First-principles data

an isolated pair of neutral Al and Co atoms, lowest electronic state found, head-on collision, by centre-of-mass energy; scalar-relativistic MP2 (remark: not checked against measurements; far from CCSD(T), as second order isn't enough); distance of closest approach at 1 eV 1.486 angstrom; distance of closest approach at 3 eV 1.423 angstrom; distance of closest approach at 10 eV 1.278 angstrom
amorphous Ga2O3, O atom (bonded to 4 Ga at 1.88 to 2.15 Å), defect-free, quenched sample 3; r2SCAN (remark: such values missed their lab check; a learned potential made the glass); ¹⁷O quadrupole coupling constant (C_Q) 3.08 MHz; quadrupolar asymmetry parameter η_Q 0.33